{"compound": "pristine copper (100) surface", "system": "recoil ejection of Cu from the surface, momentum imparted at polar angle 50° from the outward normal, azimuth random among open directions, to the outermost Cu (8 Cu–Cu bonds to the surface), cell area 1.01 nm², T = 0 K", "method": "RPBE on r2SCAN geometries", "remark": "the same calculation in r2SCAN missed its lab check on differences between elements' cohesive energies", "energy to remove a neutral Cu atom to infinity without relaxation [eV]": 3.43}